First-principles data

When the reaction MoCl5 → MoCl4* + Cl* on amorphous HfO2 with 6.7 OH per nm² (1.19 nm² cell) is calculated with r²SCAN+rVV10 (remark: one patch of a glass that a learned potential made; other bonds change too), the q_Bader of the reacting Hf atom at the transition state is 2.73 e, the q_Bader of the reacting O atom at the transition state is -0.97 e, the q_Bader of the reacting Mo atom at the transition state is 2.25 e and the q_Bader of the reacting Cl atom at the transition state is -0.69 e.
When the reaction O-HfCl3* + OH → O-HfCl2(OH)* + Cl (ligand's substitution by a radical; following O-H* + HfCl4 → O-HfCl3* + HCl; the grafted Hf is bonded to one O and one OH of the surface) on alpha-cristobalite SiO₂ (101) surface, single silanol coverage 4.9 /nm² (1.63 nm² cell) is calculated with r²SCAN+rVV10 (remark: the saddle may be that of another motion), the Bader charge of reacting Hf (TS) is 2.61 e, the Bader charge of reacting Cl (TS) is -0.12 e and the Bader charge of reacting O (TS) is -1.24 e.